Simulation summary

formula; symmetry; case; theory; remark; formation energy [eV]
Ca2Ni4ZnP3; P-4m2; neutral P-on-Ni antisite (site 1 of 3), 30-atom cell, from the pure elements; LDA; doubtful: it includes the strain energy of another functional's geometry; 1.55